Computed values

1. wurtzite GaN alloyed with B at 4.17% of the cation sites, (0001) film, +3% epitaxial strain, one Ga46B2N48 SQS supercell: r2SCAN+rVV10 average Bader charge per Ga atom 1.65 e, average Bader charge per B atom 2.17 e, average Bader charge per N atom -1.67 e
2. NaCl-type GaN with 4.17% Mg and 4.17% Ti substitution on the cation sublattice, stress-free, Ga44Mg2Ti2N48 SQS supercell, one configuration: r2SCAN+rVV10 average Bader charge per Ga atom 1.76 e, average Bader charge per Ti atom 2.12 e, average Bader charge per Mg atom 1.72 e, average Bader charge per N atom -1.77 e
3. GaN:Sc (16.7 cat%), layered hexagonal structure with the layers fixed flat, pinned to the wurtzite polymorph's (0001) surface mesh, biaxial in-plane strain of -1%, cation disorder from a single Ga40Sc8N48 SQS: r2SCAN+rVV10 average Bader charge per Ga atom 1.69 e, average Bader charge per Sc atom 1.89 e, average Bader charge per N atom -1.72 e
4. wurtzite-type GaN with calcium substituted on 16.7% and hafnium on 16.7% of the cation sites, (0001) film, +2% epitaxial strain, one Ga32Ca8Hf8N48 SQS supercell: r2SCAN+rVV10 average Bader charge per Ga atom 1.62 e, average Bader charge per Ca atom 1.46 e, average Bader charge per Hf atom 2.32 e, average Bader charge per N atom -1.71 e
5. zinc blende GaN doped with 25% Sb on the cation sites, stress-free, Ga36Sb12N48 SQS supercell, one configuration: r2SCAN+rVV10 average Bader charge per Ga atom 1.64 e, average Bader charge per Sb atom 1.50 e, average Bader charge per N atom -1.60 e
6. wurtzite GaN with Nd on 16.7% of the cation sites, stress-free, one quasi-random Ga40Nd8N48 cell: r2SCAN+rVV10 average Bader charge per Ga atom 1.63 e, average Bader charge per Nd atom 1.89 e, average Bader charge per N atom -1.67 e
7. polar orthorhombic (Pca21) Hf0.5Zr0.5O2 with Ga on 6.25% of the cation sites and compensating vacancies on 1.56% of the O sites, (001) film at +1% biaxial strain, one quasi-random Hf15Zr15Ga2O63 cell: r2SCAN+rVV10 average Bader charge per Ga atom 2.00 e, average Bader charge per Hf atom 2.73 e, average Bader charge per Zr atom 2.69 e, average Bader charge per O atom -1.35 e
8. wurtzite-type GaN with zinc substituted on 16.7% and silicon on 16.7% of the cation sites, (0001) film, -2% epitaxial strain, one Ga32Zn8Si8N48 SQS supercell: r2SCAN+rVV10 average Bader charge per Ga atom 1.68 e, average Bader charge per Zn atom 1.12 e, average Bader charge per Si atom 3.16 e, average Bader charge per N atom -1.83 e
9. rock salt GaN with Si on 12.5% of the cation sites and compensating vacancies on 4.17% of the cation sites, stress-free, one quasi-random Ga40Si6N48 cell: r2SCAN+rVV10 average Bader charge per Ga atom 1.76 e, average Bader charge per Si atom 3.12 e, average Bader charge per N atom -1.86 e
10. wurtzite GaN with Gd on 33.3% of the cation sites, (0001) film at 0% biaxial strain, one quasi-random Ga32Gd16N48 cell: r2SCAN+rVV10 average Bader charge per Ga atom 1.61 e, average Bader charge per Gd atom 1.88 e, average Bader charge per N atom -1.70 e
11. NaCl-type GaN with 25% Ca and 25% Zr substitution on the cation sublattice, stress-free, Ga24Ca12Zr12N48 SQS supercell, one configuration: r2SCAN+rVV10 average Bader charge per Ga atom 1.60 e, average Bader charge per Zr atom 2.36 e, average Bader charge per Ca atom 1.45 e, average Bader charge per N atom -1.75 e
12. Ga-doped m-ZrO2 (P21/c), 6.25 cat% Ga, with 1.56% compensating O vacancies, stress-free, Zr30Ga2O63 SQS supercell, one configuration: r2SCAN+rVV10 average Bader charge per Ga atom 2.00 e, average Bader charge per Zr atom 2.68 e, average Bader charge per O atom -1.34 e